compound & space group & system & functional & remark & result \\
\hline
amorphous Ga-Zn oxide (Ga:Zn = 2:1) & - & Ga atom (neighbours O at 1.94, 1.95, 1.99 and 2.06 Å; H at 1.61 Å; nearest metal Ga at 2.77 Å; 1.61 Å from the defect) at interstitial H (charge -1; as H on metal; nearest metals Ga at 1.6 Å, Zn at 2.1 Å, Ga at 2.3 Å, Ga at 2.9 Å and Ga at 3.1 Å) & HSE06 ΔSCF on r²SCAN geometries & not checked against measurements; a learned potential made the glass; usually not the lowest form at this charge; includes a lasting rearrangement of the glass; without the cell's charged background, about 0.2 eV higher per unit of positive charge & Ga 2p BE shift vs. mean Ga BE of the defect-free film -0.61 eV \\
amorphous Al$_2$O$_3$ on (-201) β-Ga$_2$O$_3$ & - & O atom (bonded to 4 Ga at 1.90 to 2.19 Å; 4.8 Å from the defect's centre; 3.5 Å into the β-Ga2O3 from the interface) at an O vacancy (charge +2; 3.1 Å into the β-Ga2O3 from the interface) in a stack & HSE06 & one small model of the interface; the glass has partly ordered & ground-state intrinsic atomic orbital charge q$_{IAO}$ of O -0.76 e \\
amorphous In-Ga-Zn oxide (In:Ga:Zn = 2:3:1) & - & O atom (neighbours Ga at 1.85 Å (which has 5 O), In at 2.09 Å (4 O), In at 2.12 Å (6 O); 3.87 Å from the defect) at interstitial H (charge -1; as H on metal; nearest metals Ga at 1.6 Å, In at 2.0 Å, Zn at 3.0 Å, Ga at 3.1 Å and In at 3.5 Å) & r2SCAN & such values missed their lab check; a learned potential made the glass; usually not the lowest form at this charge; includes a lasting rearrangement of the glass & ¹⁷O quadrupole coupling constant (C_Q) 4.77 MHz; electric field gradient asymmetry parameter 0.44 \\
H-terminated Si$_{0.5}$Ge$_{0.5}$(100)-(2×1) (one H per dimer atom) after addition of 4.9 HF per nm² & - & recoil ejection of GeH2SiF3 from the surface, COM kick to GeH$_2$SiF$_3$ along the outward normal, E$_{recoil}$ = 4.507 eV, 1 Ge-Si bond to slab, group's Ge at depth 1.66 Å from topmost atom, A$_{cell}$ = 1.22 nm², T = 0 K, one run & r²SCAN molecular dynamics & may be off, as the trajectory didn't conserve energy well & pull-back force on GeH$_2$SiF$_3$ at 625.3 fs -0.44 eV/Å; pull-back force on GeH$_2$SiF$_3$ at 712.3 fs -0.03 eV/Å; pull-back force on GeH$_2$SiF$_3$ at 790.3 fs 0.02 eV/Å \\
reaction MoH2(EtCp)2* → MoH(EtCp)2* + H* on Mo(110) precovered with 9.1 O per nm² & - & slab cell with a surface area of 1.75 nm² & optB88-vdW//rev-vdW-DF2 & the same calculation in rev-vdW-DF2 missed its lab check on clean surfaces' barriers; an adsorbate's ring lies on the surface, and has nearly left its metal & E$_a$ from the adsorbed reactant 0.27 eV \\
diffusion of the N vacancy along the Σ5 (210)[001] symmetric tilt grain boundary in rock-salt TiN & - & - & RPBE & not checked against measurements & migration energy barrier in the [001] direction 2.33 eV; migration energy barrier in the [1-20] direction 2.60 eV; minimum migration barrier over directions, relative to the bulk value -1.00 eV; migration barrier in the easiest direction minus the bulk's, plus the segregation energy -1.00 eV \\
AlTiN$_2$ & I4$_1$/amd & C bound to the Ti vacancy, C with 1 N nearest neighbours, one Al atom moved onto the Ti sublattice, host N displaced from ideal lattice positions & r2SCAN & - & energy quantum of the softest of the three localised carbon vibrations with the host held fixed 80 meV; C LVM energy (middle of 3 modes, fixed host) 94 meV; highest of the three localised-mode energies of carbon (frozen host) 131 meV \\
one He atom on free-standing monolayer 1H-MoS2 with a vacancy of one Mo and three of its S neighbours (cut from the upper face) & - & - & transition-state theory on RPBE-D3(0) on r²SCAN+rVV10 geometries & not checked against measurements; the defect has reconstructed, with an atom moved to another site; rough, by a factor of ten or more; no tunnelling & log10(k/s⁻¹) for crossing the permeation barrier, per pore, from the gas at 1 bar and 25 °C -28.0; log10(k/s⁻¹) for crossing the permeation barrier, per pore, from the gas at 1 bar and 400 °C -8.6 \\